Simulation summary

* SrInTaO5 (space group C2/c), holes: HSE06+SOC thermoelectric power at 900 K and a carrier density of 1e+18 cm⁻³ 792 μV K⁻¹, thermoelectric power at 900 K and a carrier density of 1e+19 cm⁻³ 593 μV K⁻¹, thermoelectric power at 900 K and a carrier density of 1e+20 cm⁻³ 395 μV K⁻¹, thermoelectric power at 900 K and a carrier density of 1e+21 cm⁻³ 198 μV K⁻¹
* α-MgCl2 (space group R-3m), electrons: HSE06+SOC thermoelectric power at 900 K and a carrier density of 1e+18 cm⁻³ -510 μV K⁻¹, thermoelectric power at 900 K and a carrier density of 1e+19 cm⁻³ -315 μV K⁻¹, thermoelectric power at 900 K and a carrier density of 1e+20 cm⁻³ -137 μV K⁻¹
* YP7 (space group P21/c), electrons: HSE06+SOC thermoelectric power at 900 K and a carrier density of 1e+18 cm⁻³ -615 μV K⁻¹, thermoelectric power at 900 K and a carrier density of 1e+19 cm⁻³ -479 μV K⁻¹, thermoelectric power at 900 K and a carrier density of 1e+20 cm⁻³ -283 μV K⁻¹, thermoelectric power at 900 K and a carrier density of 1e+21 cm⁻³ -102 μV K⁻¹
* GaGeS (space group R-3m), electrons: r2SCAN+SOC (remark: The undoped crystal's own electrons and holes change the coefficient by 10 μV/K or more up to 10¹⁸ per cm³ at 600 K and up to 10¹⁹ at 900 K, and the second set's often at heavier doping and lower temperature too. Those values hang on the gap, and on giving electrons and holes the same relaxation time. r2SCAN usually makes a gap too narrow. HSE06 gives these bands a gap of 0.67 eV) thermoelectric power at 900 K and a carrier density of 1e+18 cm⁻³ -94 μV K⁻¹, thermoelectric power at 900 K and a carrier density of 1e+19 cm⁻³ -209 μV K⁻¹, thermoelectric power at 900 K and a carrier density of 1e+20 cm⁻³ -136 μV K⁻¹
* orthorhombic Ba2InSbSe5 (space group Cmc21), n-type conduction: r2SCAN+SOC thermoelectric power at 900 K and a carrier density of 1e+18 cm⁻³ -582 μV K⁻¹, thermoelectric power at 900 K and a carrier density of 1e+19 cm⁻³ -392 μV K⁻¹, thermoelectric power at 900 K and a carrier density of 1e+20 cm⁻³ -217 μV K⁻¹, thermoelectric power at 900 K and a carrier density of 1e+21 cm⁻³ -70 μV K⁻¹
* trigonal Li3PrSb2 (space group P-3m1), hole carriers: HSE06 thermoelectric power at 900 K and a carrier density of 1e+18 cm⁻³ -7 μV K⁻¹, thermoelectric power at 900 K and a carrier density of 1e+19 cm⁻³ 22 μV K⁻¹, thermoelectric power at 900 K and a carrier density of 1e+20 cm⁻³ 133 μV K⁻¹
* tetragonal AlGaP2 (space group P-4m2), hole carriers: HSE06+SOC thermoelectric power at 900 K and a carrier density of 1e+18 cm⁻³ 707 μV K⁻¹, thermoelectric power at 900 K and a carrier density of 1e+19 cm⁻³ 509 μV K⁻¹, thermoelectric power at 900 K and a carrier density of 1e+20 cm⁻³ 313 μV K⁻¹, thermoelectric power at 900 K and a carrier density of 1e+21 cm⁻³ 135 μV K⁻¹
* monoclinic Ca6Se5Te (space group C2/m), n-type conduction: HSE06+SOC thermoelectric power at 900 K and a carrier density of 1e+18 cm⁻³ -628 μV K⁻¹, thermoelectric power at 900 K and a carrier density of 1e+19 cm⁻³ -430 μV K⁻¹, thermoelectric power at 900 K and a carrier density of 1e+20 cm⁻³ -237 μV K⁻¹, thermoelectric power at 900 K and a carrier density of 1e+21 cm⁻³ -78 μV K⁻¹
* zircon DyO4V, hole carriers: r2SCAN+SOC thermoelectric power at 900 K and a carrier density of 1e+18 cm⁻³ 878 μV K⁻¹, thermoelectric power at 900 K and a carrier density of 1e+19 cm⁻³ 680 μV K⁻¹, thermoelectric power at 900 K and a carrier density of 1e+20 cm⁻³ 482 μV K⁻¹, thermoelectric power at 900 K and a carrier density of 1e+21 cm⁻³ 286 μV K⁻¹
* tetragonal Ag2CaO12V4 (space group P4/nbm), hole carriers: r2SCAN+SOC (remark: The holes are so heavy that they may hop rather than move in bands, which the calculation assumes) thermoelectric power at 900 K and a carrier density of 1e+18 cm⁻³ 803 μV K⁻¹, thermoelectric power at 900 K and a carrier density of 1e+19 cm⁻³ 605 μV K⁻¹, thermoelectric power at 900 K and a carrier density of 1e+20 cm⁻³ 406 μV K⁻¹, thermoelectric power at 900 K and a carrier density of 1e+21 cm⁻³ 208 μV K⁻¹
* orthorhombic InMg2N4Sb (space group Pmn21), hole carriers: r2SCAN+SOC thermoelectric power at 900 K and a carrier density of 1e+18 cm⁻³ 810 μV K⁻¹, thermoelectric power at 900 K and a carrier density of 1e+19 cm⁻³ 612 μV K⁻¹, thermoelectric power at 900 K and a carrier density of 1e+20 cm⁻³ 415 μV K⁻¹, thermoelectric power at 900 K and a carrier density of 1e+21 cm⁻³ 228 μV K⁻¹
* hexagonal HgS (space group P63/m), hole carriers: r2SCAN+SOC (remark: The undoped crystal's own electrons and holes change the coefficient by 10 μV/K or more up to 10¹⁸ per cm³ at 300 K, up to 10¹⁹ at 600 K and up to 10²⁰ at 900 K, and the second set's often at heavier doping and lower temperature too. Those values, of which some even have their sign reversed, hang on the gap, and on giving electrons and holes the same relaxation time. r2SCAN usually makes a gap too narrow. HSE06 gives these bands a gap of 0.67 eV) thermoelectric power at 900 K and a carrier density of 1e+18 cm⁻³ -40 μV K⁻¹, thermoelectric power at 900 K and a carrier density of 1e+19 cm⁻³ 37 μV K⁻¹, thermoelectric power at 900 K and a carrier density of 1e+20 cm⁻³ 155 μV K⁻¹, thermoelectric power at 900 K and a carrier density of 1e+21 cm⁻³ 46 μV K⁻¹
* rhombohedral H6O12P3Sc (space group R3c), n-type conduction: r2SCAN+SOC (remark: The electrons are so heavy that they may hop rather than move in bands, which the calculation assumes) thermoelectric power at 900 K and a carrier density of 1e+18 cm⁻³ -851 μV K⁻¹, thermoelectric power at 900 K and a carrier density of 1e+19 cm⁻³ -653 μV K⁻¹, thermoelectric power at 900 K and a carrier density of 1e+20 cm⁻³ -454 μV K⁻¹, thermoelectric power at 900 K and a carrier density of 1e+21 cm⁻³ -256 μV K⁻¹
* tetragonal AgCuIn2S4 (space group I-4), n-type conduction: HSE06+SOC thermoelectric power at 900 K and a carrier density of 1e+18 cm⁻³ -405 μV K⁻¹, thermoelectric power at 900 K and a carrier density of 1e+19 cm⁻³ -216 μV K⁻¹, thermoelectric power at 900 K and a carrier density of 1e+20 cm⁻³ -79 μV K⁻¹
* Rh2O3(II)-type Al2O3, n-type conduction: r2SCAN+SOC thermoelectric power at 900 K and a carrier density of 1e+18 cm⁻³ -513 μV K⁻¹, thermoelectric power at 900 K and a carrier density of 1e+19 cm⁻³ -317 μV K⁻¹, thermoelectric power at 900 K and a carrier density of 1e+20 cm⁻³ -139 μV K⁻¹
* rhombohedral InNaS2 (space group R-3m), hole carriers: r2SCAN+SOC thermoelectric power at 900 K and a carrier density of 1e+18 cm⁻³ 834 μV K⁻¹, thermoelectric power at 900 K and a carrier density of 1e+19 cm⁻³ 636 μV K⁻¹, thermoelectric power at 900 K and a carrier density of 1e+20 cm⁻³ 438 μV K⁻¹, thermoelectric power at 900 K and a carrier density of 1e+21 cm⁻³ 244 μV K⁻¹